Computed values

| Compound | System | Functional | Remark | Quadrupole coupling C_Q of ¹⁷O [MHz] |
|---|---|---|---|---|
| underdense amorphous InGaZnO4 of density 5.24 g/cm³ | O atom (bonded to 2 Ga and 1 Zn; 2.74 Å from the defect) at an O vacancy (charge 0; the missing O was bonded to 2 In and 2 Zn; nearest metals In at 2.1 Å, In at 2.1 Å, Zn at 2.5 Å, Zn at 2.6 Å and Ga at 3.7 Å) | HSE06 on r2SCAN geometries | such values missed their lab check; a learned potential made the glass; includes a lasting rearrangement of the glass; the sign means little, as η is near 1 | -4.06 |